Simulation summary

With MACE-MPA-0 (machine-learned potential), we obtain for a neutral vacant nickel site (next to 12 Ni) in cubic VNi7 in Fm-3m, cubic (in the nickel-rich limit, using a cell of 32 atoms) a defect formation enthalpy ΔH_f of 1.6 eV.

With OFR2, we obtain for neutral bismuth on the magnesium site in rhombohedral Mg3Rh3Bi in R-3m, rhombohedral (28-atom supercell, elemental reference states) (remark: doubtful: it includes the strain energy of another functional's geometry) a defect formation enthalpy ΔH_f of 1.5 eV.

With hybrid DFT (HSE06), we obtain for neutral platinum on the titanium site in orthorhombic TiMo5PtAl in Pmm2, orthorhombic (32-atom supercell, elemental reference states) (remark: doubtful: it includes the strain energy of another functional's geometry) a defect formation enthalpy ΔH_f of 0.2 eV.

With DFT (r2SCAN), we obtain for a neutral F interstitial in Na2ScAgF6 in R3 (30-atom cell, from the pure elements) a defect formation enthalpy ΔH_f of -1.0 eV.

With optB86b-vdW, we obtain for a neutral Mg-on-Pd antisite (site 3 of 5) in MgZr3Pd12 in P4/mmm (32-atom cell, from the pure elements) (remark: doubtful: it includes the strain energy of another functional's geometry) a defect formation enthalpy ΔH_f of 0.9 eV.

With MACE-MPA-0 (machine-learned potential), we obtain for a neutral interstitial xenon atom in monoclinic RbNaCuAs in P21/m, monoclinic (32-atom supercell, elemental reference states) (remark: doubtful: it relaxed to a cell whose proportions differ from the given one's by over 8%) a defect formation enthalpy ΔH_f of -0.2 eV.

With hybrid DFT (HSE06), we obtain for a neutral vacant cobalt site (next to 11 Co and 1 Rh) in tetragonal RhCo8 in I4/mmm, tetragonal (in the rhodium-rich limit, using a cell of 27 atoms) (remark: doubtful: it includes the strain energy of another functional's geometry) a defect formation enthalpy ΔH_f of 1.2 eV.

With hybrid DFT (HSE06), we obtain for neutral tellurium on the rhodium site in rhombohedral KRhTe2 in R-3m, rhombohedral (28-atom supercell, elemental reference states) (remark: doubtful: it includes the strain energy of another functional's geometry) a defect formation enthalpy ΔH_f of 3.0 eV.

With DFT-PBEsol, we obtain for a neutral Sc vacancy in Mg3Sc2Au2Zn in P-4m2 (32-atom cell, from the pure elements) a defect formation enthalpy ΔH_f of 1.1 eV.

Calculations on neutral tantalum on the titanium site in cubic TiTaMoRu in F-43m, cubic (32-atom supercell, elemental reference states) with DFT (r2SCAN) yield a defect formation enthalpy ΔH_f of 0.0 eV.

Calculations on a neutral vacant sulfur site (site 3 of 7) in rhombohedral Cd3HgZn3S7 in R3m, rhombohedral (42-atom supercell, elemental reference states) with DFT-PBEsol yield a defect formation enthalpy ΔH_f of 1.8 eV.

Calculations on neutral tungsten on the germanium site in cubic WRuGe2 in Fm-3m, cubic (32-atom supercell, elemental reference states) with r2SCAN+SOC yield a defect formation enthalpy ΔH_f of -0.4 eV.

Calculations on a neutral vacant antimony site (site 3 of 4) in monoclinic Sb4SSe3Te2 in Cm, monoclinic (30-atom supercell, elemental reference states) with DFT (LDA) (remark: doubtful: it includes the strain energy of another functional's geometry) yield a defect formation enthalpy ΔH_f of 2.6 eV.

Calculations on neutral molybdenum on the tellurium site (site 4 of 4) in orthorhombic TiMo3Te8 in Pmm2, orthorhombic (24-atom supercell, elemental reference states) with hybrid DFT (HSE06) (remark: doubtful: it includes the strain energy of another functional's geometry) yield a defect formation enthalpy ΔH_f of 4.3 eV.

With PET-MAD-S 1.6 (machine-learned potential), we obtain for a neutral Zn vacancy (site 3 of 4) in Mg3RhZn8 in Cm (36-atom cell, from the pure elements) (remark: doubtful: a label or description may not fit the structure that was computed) a defect formation enthalpy ΔH_f of 0.5 eV.

With DFT-PBEsol, we obtain for a neutral O vacancy (site 3 of 4) in ScCu4Ga3O8 in P2/m (32-atom cell, from the pure elements) a defect formation enthalpy ΔH_f of 4.8 eV.

Calculations on a neutral vacant silicon site (site 1 of 3) in hexagonal Pt2Ni12Si7 in P-6, hexagonal (42-atom supercell, elemental reference states) with hybrid DFT (HSE06) (remark: doubtful: it includes the strain energy of another functional's geometry) yield a defect formation enthalpy ΔH_f of 3.3 eV.

Calculations on a neutral vacant palladium site (next to 2 In, 8 Pd and 2 W) in tetragonal WPd6In in P4/mmm, tetragonal (32-atom supercell, elemental reference states) with PET-OMAD-S (machine-learned potential) yield a defect formation enthalpy ΔH_f of 2.0 eV.

Calculations on a neutral vacant selenium site in orthorhombic Zn3SSeTe in Imm2, orthorhombic (30-atom supercell, elemental reference states) with hybrid DFT (HSE06) (remark: doubtful: it includes the strain energy of another functional's geometry) yield a defect formation enthalpy ΔH_f of 3.6 eV.

Calculations on a neutral vacant calcium site in rhombohedral Ca2HgI4 in R-3m, rhombohedral (28-atom supercell, elemental reference states) with MACE-MPA-0 (machine-learned potential) (remark: doubtful: it includes the strain energy of another functional's geometry) yield a defect formation enthalpy ΔH_f of 4.9 eV.

With r2SCAN+rVV10, we obtain for a neutral vacant indium site (site 3 of 4) in trigonal ordered InTe0.5Se0.5 in P3m1, trigonal (32-atom supercell, elemental reference states) (remark: doubtful: it includes the strain energy of another functional's geometry) a defect formation enthalpy ΔH_f of 2.3 eV.

Calculations on a neutral vacant potassium site (site 1 of 2) in monoclinic K2NaInI4 in P2/m, monoclinic (32-atom supercell, elemental reference states) with DFT-PBEsol yield a defect formation enthalpy ΔH_f of 2.9 eV.

With r2SCAN+SOC, we obtain for neutral interstitial zirconium in hexagonal ScHfZr6 in P-6m2, hexagonal (24-atom supercell, elemental reference states) (remark: doubtful: it includes the strain energy of another functional's geometry) a defect formation enthalpy ΔH_f of 2.9 eV.

Calculations on a neutral vacant palladium site (next to 3 La and 6 Sn) in trigonal LaPdSn in P31m, trigonal (27-atom supercell, elemental reference states) with DFT (r2SCAN) yield a defect formation enthalpy ΔH_f of 1.9 eV.